Computed values

compound	case	method	remark	nitrogen-hydrogen bond length, charge state 0 [angstrom]	harmonic N-H stretch frequency at charge 0 [cm⁻¹]	anharmonic N–H stretch-mode frequency at charge state 0 [cm⁻¹]	harmonic N-D stretch wavenumber at charge state 0 [cm⁻¹]	anharmonic N–D stretching-mode wavenumber (q = 0) [cm⁻¹]
N on O's site with added H near the interface of amorphous Al2O3 on β-Ga2O3(-201)	β-Ga2O3, 3.3 Å from interface 1	r2SCAN	one site in one model; this method missed its lab check	1.012	3542	3396	2588	2510